We ran DFT (LDA) on Ag2SiTeO6 in R3 (+3.6% biaxial strain in the (0001) plane, other dimensions held) (remark: doubtful) and found that its E(ε) − E(0) is 32.93 meV per atom.
We ran MEAM (force field) on hcp copper in P6_3/mmc (+1.6% biaxial strain in the (0001) plane, other dimensions held) and found that its E(ε) − E(0) is 6.049 meV per atom and its average in-plane stress (tensile positive) is 4.886 GPa.
We ran PET-OMat-S+D3(BJ) (machine-learned potential) on Zn5MgO6 in P3m1 (+2% biaxial strain in the (0001) plane) and found that its E(ε) − E(0) is 5.836 meV per atom and its average in-plane stress (tensile positive) is 3.785 GPa.
We ran PBE+D3(BJ)-ATM+SOC on sodium niobate (NaNbO3) in R3m (+0.75% biaxial strain in the (0001) plane) and found that its E(ε) − E(0) is 1.158 meV per atom and its average in-plane stress (tensile positive) is 1.942 GPa.
When TiZrBa2O6 in Amm2 (+1% biaxial strain in the (100) plane) is calculated with PET-MAD-S 1.6+D3(BJ) (machine-learned potential), the E(ε) − E(0) is 1.993 meV per atom and the average in-plane stress (tensile positive) is 2.251 GPa.
We ran PET-OMat-S (machine-learned potential) on ZrTi3Si4 in Cmc21 (-3% biaxial strain in the (100) plane) and found that its E(ε) − E(0) is 24.70 meV per atom and its average in-plane stress (tensile positive) is -8.582 GPa.
When iron (Fe) in I4/mmm (-3% biaxial strain in the (100) plane, other dimensions held) is calculated with MEAM (force field), the E(ε) − E(0) is 33.59 meV per atom and the average in-plane stress (tensile positive) is -15.81 GPa.
When Ge3Si3N8 in Pm (-1% biaxial strain in the (001) plane) is calculated with DFT-PBE, the E(ε) − E(0) is 3.227 meV per atom and the average in-plane stress (tensile positive) is -4.020 GPa.